AgGaTeSe [Cc], (110) surface, ending in Ag over Te and Ag, from the bulk band edges by HSE06 hybrid DFT => ionization energy 5.31 eV
SrAgSF [P4/nmm], (101) surface, ending in S over AgF, from the bulk band edges by r2SCAN meta-GGA => ionization energy 5.39 eV
MnSiO₃(110) surface [#15], O termination above Mn, from the bulk band edges by HSE06 hybrid DFT => ionization energy 7.13 eV
IrAgSr₂O₆(100) surface [#2], O termination above O and O, from the bulk band edges by r2SCAN meta-GGA => ionization energy 5.43 eV
ordered GeSe₀.₈₇₅S₀.₁₂₅(11̄2) surface [#2], 4 Se termination above Se₃S, from the bulk band edges by r2SCAN+rVV10 => ionization energy 5.31 eV
ZrPbF₆(001) surface [#67], Pb termination above 4 F, from the bulk band edges by HSE06 hybrid DFT => ionization energy 6.89 eV
Ba2MgH6 [P-3m1], (01-11) surface, ending in 2 H over H, from the bulk band edges by r2SCAN meta-GGA => ionization energy 5.04 eV
Sn₂Be₂AsP₃(100) surface [#5], a half layer of AsP termination above BeSn, from the bulk band edges by r2SCAN meta-GGA => ionization energy 5.37 eV